First-principles data

At the r2SCAN level, MgCd$_2$P$_2$ [P-3m1, trigonal] shows an ε$_∞$ (r2SCAN) of 11.85.

At the r2SCAN level, PtZrO$_4$ [Cmmm, orthorhombic] shows an ε$_∞$ (r2SCAN) of 6.48.

According to r2SCAN, RbNaMgCl$_4$ [Pnma, orthorhombic] has an ε$_∞$ (r2SCAN) of 2.15.

At the r2SCAN level, BeSiN$_2$ (beryllium silicon nitride) [P-4m2, tetragonal] shows an ε$_∞$ (r2SCAN) of 4.28.

At the r2SCAN level, ScAl$_2$N$_3$ [Cmc2$_1$, orthorhombic] shows an ε$_∞$ (r2SCAN) of 5.02.

At the r2SCAN level, NaIO$_3$ (sodium iodate) [R3c, rhombohedral] shows an ε$_∞$ (r2SCAN) of 3.36.

At the r2SCAN level, GaAlSb$_2$ [P-4m2, tetragonal] shows an ε$_∞$ (r2SCAN) of 12.37.

At the r2SCAN level, chalcopyrite CuGaS2 [I-42d] shows an ε$_∞$ (r2SCAN) of 7.42. As measured, it has an electronic permittivity of 6.15 (298 K).